Task: estimate the r²SCAN+D4 result for BiSeBr (Pnma).
Answer: wavenumber of the softest optical phonon 22 cm-1, wavenumber of the highest vibrational mode at the Brillouin zone center with TO–LO splitting 196 cm-1, total width Δω of the hyperbolic spectral ranges 131 cm-1 and lowest polar phonon frequency 39 cm-1

Task: estimate the DFT-r2SCAN result for SrPt6P2 (Pa-3).
Answer: wavenumber of the softest optical phonon 52 cm-1, highest zone-centre vibrational wavenumber excluding the longitudinal-optical (LO) shift 442 cm-1 and frequency ω for in-phase motion of strontium and its periodic copies 121 cm-1

Task: estimate the r²SCAN+D4 result for NbCO$_4$ (Cmmm).
Answer: wavenumber of the softest optical phonon -89 cm-1 and wavenumber of the highest vibrational mode at the Brillouin zone center with TO–LO splitting 1798 cm-1

Q: What does r²SCAN+rVV10 give for 1T'''-MoS$_2$?
A: The wavenumber of the softest optical phonon is -59 cm-1 and the wavenumber of the highest vibrational mode at the Brillouin zone center with TO–LO splitting is 469 cm-1.

Q: What does r²SCAN+rVV10 give for ZrV$_2$O$_6$F$_2$ (C2/m)?
A: The wavenumber of the softest optical phonon is 49 cm-1 and the wavenumber of the highest vibrational mode at the Brillouin zone center with TO–LO splitting is 1046 cm-1.

Q: What does r²SCAN+rVV10 give for Ti$_2$CO$_2$ (P$\bar{3}$m1)?
A: The wavenumber of the softest optical phonon is 134 cm-1, the wavenumber of the highest vibrational mode at the Brillouin zone center with TO–LO splitting is 780 cm-1 and the total width Δω of the hyperbolic spectral ranges is 352 cm-1.

Task: estimate the r²SCAN+rVV10 result for LiIn$_2$Se$_3$I (Cm).
Answer: wavenumber of the softest optical phonon 28 cm-1 and wavenumber of the highest vibrational mode at the Brillouin zone center with TO–LO splitting 362 cm-1

Q: What does r²SCAN+rVV10 give for demicheleite-(I) (BiSI)?
A: The wavenumber of the softest optical phonon is 21 cm-1 and the wavenumber of the highest vibrational mode at the Brillouin zone center with TO–LO splitting is 315 cm-1.

Q: What does r²SCAN+rVV10 give for Li2BeF4 (R-3)?
A: The wavenumber of the softest optical phonon is 65 cm-1, the wavenumber of the highest vibrational mode at the Brillouin zone center with TO–LO splitting is 926 cm-1, the total width Δω of the hyperbolic spectral ranges is 145 cm-1 and the lowest polar phonon frequency is 113 cm-1.

Q: What does r²SCAN+rVV10 give for orthorhombic GeS (Pnma)?
A: The wavenumber of the softest optical phonon is 44 cm-1 and the wavenumber of the highest vibrational mode at the Brillouin zone center with TO–LO splitting is 338 cm-1.

Task: estimate the r²SCAN+rVV10 result for CsPbPSe$_4$ (Pnma).
Answer: wavenumber of the softest optical phonon -33 cm-1 and wavenumber of the highest vibrational mode at the Brillouin zone center with TO–LO splitting 453 cm-1

Q: What does r²SCAN+rVV10 give for NaTaN$_2$ (R$\bar{3}$m)?
A: The wavenumber of the softest optical phonon is -19 cm-1 and the wavenumber of the highest vibrational mode at the Brillouin zone center with TO–LO splitting is 683 cm-1.

Q: What does r²SCAN+D4 give for LiAl(CN$_2$)$_2$ (Pnnm)?
A: The wavenumber of the softest optical phonon is 51 cm-1, the wavenumber of the highest vibrational mode at the Brillouin zone center with TO–LO splitting is 2327 cm-1, the total width Δω of the hyperbolic spectral ranges is 551 cm-1 and the lowest polar phonon frequency is 64 cm-1.

Task: estimate the r²SCAN+rVV10 result for Pb$_3$GeS$_4$ (P2$_1$3).
Answer: wavenumber of the softest optical phonon 25 cm-1 and wavenumber of the highest vibrational mode at the Brillouin zone center with TO–LO splitting 312 cm-1

Task: estimate the r²SCAN+rVV10 result for CaBeB$_2$O$_5$ (C2).
Answer: wavenumber of the softest optical phonon 171 cm-1, wavenumber of the highest vibrational mode at the Brillouin zone center with TO–LO splitting 1552 cm-1 and total width Δω of the hyperbolic spectral ranges 533 cm-1

Q: What does r²SCAN+D4 give for HgNbO$_3$ (C2/m)?
A: The wavenumber of the softest optical phonon is 45 cm-1, the wavenumber of the highest vibrational mode at the Brillouin zone center with TO–LO splitting is 918 cm-1, the total width Δω of the hyperbolic spectral ranges is 552 cm-1 and the lowest polar phonon frequency is 51 cm-1.